DFT results

Compound & System & Functional & Remark & ¹⁷O quadrupole coupling constant (C_Q) [MHz] & Asymmetry parameter η of the electric field gradient tensor \\
\hline
amorphous InGaZnO4 & O atom (bonded to 2 Ga and 1 Zn; to 1 In and 2 Ga without the defect; 2.06 Å from the defect) at an O vacancy (charge +2; the missing O was bonded to 1 Ga and 3 Zn; nearest metals Zn at 2.1 Å, Zn at 2.1 Å, Ga at 2.1 Å, Zn at 2.3 Å and Ga at 3.1 Å) & DFT (r2SCAN) & such values missed their lab check; a learned potential made the glass & 4.63 & 0.49 \\